Simulation summary

hexagonal Al2NP [No. 187] / PBE+D3(BJ) (remark: doubtful: the cell is unstable against strain in DFT) / stiffness matrix element C11 155.7 GPa / stiffness matrix element C12 242.1 GPa / stiffness matrix element C13 32.33 GPa / stiffness matrix element C33 62.05 GPa / stiffness matrix element C44 11.61 GPa
K5AgS3 [P-62m] / GGA-PBEsol (remark: doubtful: the cell is unstable against strain in DFT) / stiffness matrix element C11 31.58 GPa / stiffness matrix element C12 28.75 GPa / stiffness matrix element C13 0.08 GPa / stiffness matrix element C33 27.07 GPa / stiffness matrix element C44 -11.91 GPa
tetragonal SrSnO2 [No. 99] / rev-vdW-DF2 (remark: doubtful: the cell is unstable against strain in DFT) / stiffness matrix element C11 82.88 GPa / stiffness matrix element C12 105.7 GPa / stiffness matrix element C13 41.95 GPa / stiffness matrix element C33 31.97 GPa / stiffness matrix element C44 27.54 GPa
tetragonal Pt5B [No. 139] / PET-OMat-S (machine-learned potential) / stiffness matrix element C11 199.1 GPa / stiffness matrix element C12 246.9 GPa / stiffness matrix element C13 218.9 GPa / stiffness matrix element C33 281.3 GPa / stiffness matrix element C44 25.35 GPa
cubic CsNaSe [No. 216] / SCAN (remark: doubtful: the cell is unstable against strain in DFT) / stiffness matrix element C11 27.43 GPa / stiffness matrix element C12 11.19 GPa / stiffness matrix element C44 -11.28 GPa
hexagonal barium zirconium sulfide [No. 194] / PET-OMat-S (machine-learned potential) / stiffness matrix element C11 74.13 GPa / stiffness matrix element C12 31.11 GPa / stiffness matrix element C13 13.32 GPa / stiffness matrix element C33 93.87 GPa / stiffness matrix element C44 -9.65 GPa
cubic gold(I) chloride [No. 225] / MS2 (remark: doubtful: the cell is unstable against strain in DFT) / stiffness matrix element C11 44.42 GPa / stiffness matrix element C12 69.19 GPa / stiffness matrix element C44 -4.03 GPa
B2 TaRu [No. 221] / GGA-PBE (remark: doubtful: the cell is unstable against strain in DFT) / stiffness matrix element C11 133.2 GPa / stiffness matrix element C12 313.5 GPa / stiffness matrix element C44 84.43 GPa
rhombohedral LiNbS3 [No. 167] / MACE-MPA-0 (machine-learned potential) / stiffness matrix element C11 113.2 GPa / stiffness matrix element C12 62.91 GPa / stiffness matrix element C13 46.02 GPa / stiffness matrix element C33 87.56 GPa / stiffness matrix element C44 -21.57 GPa
tetragonal Li3La [No. 123] / GGA-PBE (remark: doubtful: the cell is unstable against strain in DFT) / stiffness matrix element C11 4.47 GPa / stiffness matrix element C12 28.00 GPa / stiffness matrix element C13 10.78 GPa / stiffness matrix element C33 27.31 GPa / stiffness matrix element C44 2.46 GPa
tetragonal tin dioxide [No. 137], fixed ZrO2 cell / MACE-MPA-0 (machine-learned potential) / stiffness matrix element C11 235.7 GPa / stiffness matrix element C12 214.9 GPa / stiffness matrix element C13 46.87 GPa / stiffness matrix element C33 214.5 GPa / stiffness matrix element C44 -19.40 GPa
rhombohedral MnCoPt6 [No. 166] / MACE-MPA-0 (machine-learned potential) / stiffness matrix element C11 275.1 GPa / stiffness matrix element C12 213.0 GPa / stiffness matrix element C13 155.5 GPa / stiffness matrix element C33 343.4 GPa / stiffness matrix element C44 -1.57 GPa
cubic Nb3Mo [No. 225] / MACE-MPA-0 (machine-learned potential) / stiffness matrix element C11 347.5 GPa / stiffness matrix element C12 129.8 GPa / stiffness matrix element C44 -0.79 GPa
B2 NbRu [No. 221] / GGA-PBE (remark: doubtful: the cell is unstable against strain in DFT) / stiffness matrix element C11 140.5 GPa / stiffness matrix element C12 281.0 GPa / stiffness matrix element C44 71.70 GPa
cubic HfTiSi [No. 216] / PET-OMat-S (machine-learned potential) / stiffness matrix element C11 55.90 GPa / stiffness matrix element C12 92.79 GPa / stiffness matrix element C44 -30.62 GPa
KNa2AuO2 [I4mm] / GGA-PBEsol / stiffness matrix element C11 73.58 GPa / stiffness matrix element C12 16.46 GPa / stiffness matrix element C13 35.26 GPa / stiffness matrix element C33 52.91 GPa / stiffness matrix element C44 -0.34 GPa
tetragonal PbZnS2 [No. 115] / GGA-PBEsol (remark: doubtful: the cell is unstable against strain in DFT) / stiffness matrix element C11 70.18 GPa / stiffness matrix element C12 30.63 GPa / stiffness matrix element C13 50.40 GPa / stiffness matrix element C33 88.07 GPa / stiffness matrix element C44 -35.99 GPa
cubic TiAg [No. 221] / SevenNet-l3i5 (machine-learned potential) / stiffness matrix element C11 99.39 GPa / stiffness matrix element C12 115.3 GPa / stiffness matrix element C44 53.82 GPa
rhombohedral CdHgC2S6 [No. 148] / PET-OMat-S (machine-learned potential) / stiffness matrix element C11 62.31 GPa / stiffness matrix element C12 48.43 GPa / stiffness matrix element C13 30.01 GPa / stiffness matrix element C33 38.09 GPa / stiffness matrix element C44 -10.94 GPa
CuGeAs [F-43m] / MACE-MPA-0 (machine-learned potential) / stiffness matrix element C11 92.81 GPa / stiffness matrix element C12 55.48 GPa / stiffness matrix element C44 -3.17 GPa
Pb2ZnSeTe2 [P3m1], at 3 GPa / GGA-PBE / stiffness matrix element C11 4.71 GPa / stiffness matrix element C12 93.94 GPa / stiffness matrix element C13 30.22 GPa / stiffness matrix element C33 56.59 GPa / stiffness matrix element C44 -36.96 GPa
LiMg [P4/mmm] / r²SCAN (remark: doubtful: the k-mesh, or the interpolation on it, may be too coarse) / stiffness matrix element C11 39.07 GPa / stiffness matrix element C12 19.62 GPa / stiffness matrix element C13 21.29 GPa / stiffness matrix element C33 34.01 GPa
tetragonal Mn6FeNi7 [No. 123] / MEAM (force field) / stiffness matrix element C11 70.15 GPa / stiffness matrix element C12 242.2 GPa / stiffness matrix element C13 146.0 GPa / stiffness matrix element C33 202.2 GPa / stiffness matrix element C44 83.83 GPa
rhombohedral Nb2Zr3Al [No. 155] / PET-OMat-S (machine-learned potential) / stiffness matrix element C11 -379.1 GPa / stiffness matrix element C12 608.0 GPa / stiffness matrix element C13 88.56 GPa / stiffness matrix element C33 174.5 GPa / stiffness matrix element C44 18.80 GPa
tetragonal PbRu2HfO6 [No. 123] / MACE-MPA-0 (machine-learned potential) / stiffness matrix element C11 292.5 GPa / stiffness matrix element C12 112.4 GPa / stiffness matrix element C13 158.2 GPa / stiffness matrix element C33 290.1 GPa / stiffness matrix element C44 -6.87 GPa
trigonal HgHfNSb [No. 156] / PET-MAD-S 1.6 (machine-learned potential) / stiffness matrix element C11 63.64 GPa / stiffness matrix element C12 32.38 GPa / stiffness matrix element C13 47.45 GPa / stiffness matrix element C33 96.16 GPa / stiffness matrix element C44 -2.59 GPa
trigonal Sn3SSeTe [No. 156], fixed Pb3SSeTe cell / GGA-PBEsol (remark: doubtful) / stiffness matrix element C11 66.49 GPa / stiffness matrix element C12 18.11 GPa / stiffness matrix element C13 15.48 GPa / stiffness matrix element C33 27.66 GPa / stiffness matrix element C44 -52.04 GPa
trigonal ZrSiC2 [No. 156] / PET-OMat-S (machine-learned potential) / stiffness matrix element C11 270.1 GPa / stiffness matrix element C12 90.31 GPa / stiffness matrix element C13 86.88 GPa / stiffness matrix element C33 329.7 GPa / stiffness matrix element C44 -47.15 GPa
tetragonal hafnium germanate [No. 115] / PBE+U (remark: doubtful: the cell is unstable against strain in DFT) / stiffness matrix element C11 232.1 GPa / stiffness matrix element C12 254.5 GPa / stiffness matrix element C13 73.68 GPa / stiffness matrix element C33 170.1 GPa / stiffness matrix element C44 -513.4 GPa
trigonal Al3NAsSb [No. 156] / r²SCAN (remark: doubtful: the cell is unstable against strain in DFT) / stiffness matrix element C11 22.60 GPa / stiffness matrix element C12 132.9 GPa / stiffness matrix element C13 52.81 GPa / stiffness matrix element C33 183.3 GPa / stiffness matrix element C44 28.75 GPa
face-centered cubic molybdenum / PBE+rVV10L (remark: doubtful: the cell is unstable against strain in DFT) / stiffness matrix element C11 121.0 GPa / stiffness matrix element C12 312.5 GPa / stiffness matrix element C44 -1.63 GPa
tetragonal WRu [No. 123], fixed NbRu cell / PET-OMat-S (machine-learned potential) / stiffness matrix element C11 186.6 GPa / stiffness matrix element C12 195.7 GPa / stiffness matrix element C13 240.4 GPa / stiffness matrix element C33 253.4 GPa / stiffness matrix element C44 90.31 GPa